Computed values

- AsSeCl (P3m1): r2SCAN+rVV10 nearest neighbours (As–Se) 2.58 Å, nearest neighbours (As–Cl) 2.72 Å
- Hf2N2O (#1): r2SCAN electron mass (at 21° from [110]) 0.64 m_e, electron mass (at 15° from [101]) 0.66 m_e, electron mass (at 5° from [1−1−1]) 0.69 m_e
- Al2InSc (#123): r2SCAN reflectance (450 nm) 64 %, reflectance (550 nm) 66 %, reflectance (633 nm) 63 %, reflectance (650 nm) 62 %
- In2ScSn (#123): r2SCAN computed band gap with spin-orbit coupling 0.00 eV
- AgBr6CeFr2 (#225): r2SCAN+U magnetic moment 0.10 μB per atom
- C7H5CuN6S (#14): r2SCAN+rVV10 hole mass (along a) 1.0 m_e, hole mass (normal to the ab plane) 15 m_e
- CoNi3S4 (#215): r2SCAN permittivity at 633 nm (ε1) -3.5, permittivity at 633 nm (ε2) 9.0
- MgRh3 (#44): r2SCAN elastic constant (C44) 76.7 GPa, elastic constant (C55) 94.9 GPa, elastic constant (C66) 71.6 GPa
- ClINbSe2 (#2): r2SCAN+rVV10 electron effective mass 1.30 electron masses
- La2CoPt3Ge4 (P-4m2): r2SCAN states at Fermi level with spin-orbit coupling 0.44 per eV per atom
- In3MnNi12 (#123): r2SCAN field gradient Vzz (Mn) -0.01 ×10²¹ V/m²
- K6Au2I3Cl (C2/m): r2SCAN+rVV10 nearest neighbours (K–Cl) 3.20 Å, nearest neighbours (K–Au) 3.32 Å, nearest neighbours (K–I) 3.43 Å
- Fe2LaO6Sn (#1): r2SCAN+U other spins edge below the valence band top 1.06 eV, other spins edge above the conduction band bottom 0.71 eV
- CeCl8Na2Np (#2): r2SCAN+U site moments (Ce) 0.99 μB, site moments (Np) 3.68 μB
- CuGaSe4Si (#82): HSE06 computed band gap 2.64 eV
- GeSe3Sr (#12): r2SCAN+rVV10 shifted to the HSE06 gap refractive index at 589 nm (at 21° from c) 2.66, refractive index at 589 nm (along b) 2.85, refractive index at 589 nm (at 23° from a) 3.03